Task: estimate the PBE0-D3(BJ)//ωB97X-D3(BJ) result for the gas-phase dissociative ionization e⁻ + TiOF → TiO⁺ + F + 2 e⁻ (remark: not checked against measurements).
Answer: 0 K thermochemical limit for the reaction 12.64 eV